Simulation summary

crystal, space group, system, method, remark, ionization potential [eV]
ordered In0.5Ga0.5N, -, "(11-20)-oriented film, thickness: approx. 8 Å, indexing: ordered cell, substitution: Sc for outermost In", DFT (LDA), -, 4.6
ordered Ga0.2Al0.8Sb (100) surface, Imm2, d_slab = 8.7 Å, DFT-PBEsol, -, 4.8
CuGaSSe (010) surface, Cc, d_slab = 11.5 Å, DFT-PBE, -, 5.2
phenacite-type Ge3N4 (0001) surface, -, d_slab = 7.7 Å, HSE06@PBE, -, 6.8
GeBi2Se4, R3m, "sheet, 1 layer", rVV10, doubtful, 5.0
antifluorite Na2O (111) surface, -, d_slab = 9.6 Å, DFT-PBEsol, -, 3.1
In2Ga4SeS5, Cm, "isolated sheet, 1-layer slab", PBEsol+D3(BJ), doubtful, 6.0
RbAgHfTe3 (001) surface, P2_1/m, d_slab = 10.0 Å, DFT-PBEsol, -, 5.0